| Formula | Symmetry | System | Functional | Result |
|---|---|---|---|---|
| Ca2Rh3In | R-3m | - | HSE06 | softest optical mode frequency at q = 0 (negative if unstable) 70.60 1/cm |
| Mg4ScSr | F-43m | - | PBEsol | softest optical mode frequency at q = 0 (negative if unstable) 112.1 1/cm |
| Sc4PSe3 | Pm-3m | +1% biaxial strain in the (111) plane | HSE03 | softest optical mode frequency at q = 0 (negative if unstable) 78.46 1/cm |
| Ge2In2Te7 | Fd-3m | - | MACE-MPA-0 (machine-learned potential) | softest optical mode frequency at q = 0 (negative if unstable) -43.33 1/cm |
| RbHS | Cmcm | at 3 GPa, started as Cmcm | r²SCAN+D3(BJ) | softest optical mode frequency at q = 0 (negative if unstable) 52.82 1/cm; mean electronic dielectric constant ε∞ 3.134; directionally averaged long-wavelength refractive index 1.770 |
| Mg3O4Zn | P-6m2 | - | PBEsol | softest optical mode frequency at q = 0 (negative if unstable) 149.6 1/cm; κl,avg (300 K) 29.58 W/m-K; κL perpendicular to c at 300 K 25.91 W/m-K; lattice thermal conductivity κL along c at 300 K 36.92 W/m-K; mean κ_lat of the monoisotopic crystal at T = 300 K 30.75 W/m-K |
| MgN2Zr | R-3m | - | PBEsol | softest optical mode frequency at q = 0 (negative if unstable) 169.2 1/cm; κl,avg (300 K) 17.15 W/m-K; κL perpendicular to c at 300 K 19.84 W/m-K; lattice thermal conductivity κL along c at 300 K 11.77 W/m-K; mean κ_lat of the monoisotopic crystal at T = 300 K 17.83 W/m-K |
| As2STe2 | R-3m | 2 GPa | r²SCAN+D3(BJ) | softest optical mode frequency at q = 0 (negative if unstable) 52.02 1/cm |
| Li2HgCl4 | I-42m | at 0.5 GPa | PBEsol | softest optical mode frequency at q = 0 (negative if unstable) 55.09 1/cm; mean electronic dielectric constant ε∞ 3.185; directionally averaged long-wavelength refractive index 1.785; birefringence (ne − no) 0.018 |
| Ag2In | Cmcm | biaxial ε∥ = +0.75%, (001) plane | SevenNet-0 (machine-learned potential) | softest optical mode frequency at q = 0 (negative if unstable) 46.12 1/cm |
| Ag2MgSe4Sn | I-42m | - | HSE06 | softest optical mode frequency at q = 0 (negative if unstable) 38.04 1/cm |
| Ag4Cl5Na | I4/mmm | -0.75% [001] uniaxial strain | HSE06 | softest optical mode frequency at q = 0 (negative if unstable) 24.78 1/cm |